First-principles data

According to rev-vdW-DF2//r2SCAN+rVV10, the etch step (*Si)2(*SiBr)SiBr + Br2(g) → (*Si)2SiBr2 + *SiBr2 (Br2 breaking the Si-Si dimer bond) on Si(100)-(2×1), with one Br on each dimer atom (1.18 nm² cell) (remark: r2SCAN+rVV10 missed its lab check on barriers; a lower path may exist) has an activation barrier (from the adsorbed state) of 0.90 eV, a transition-state energy (relative to the separated reactants) of 0.67 eV and an overall barrier (largest rise from any state to a later one) of 0.94 eV.